Computed values

Q: What does DFT-HSE06 give for AgInSeS in Pm?
A: The AgInS2–AgInSe2 mixing energy (Pmn21 endmembers as reference) is 4.272 meV per atom.

Q: What does DFT-HSE06 give for Ag2In2Se3S in Pm?
A: The AgInS2–AgInSe2 mixing energy (Pmn21 endmembers as reference) is -2.423 meV per atom.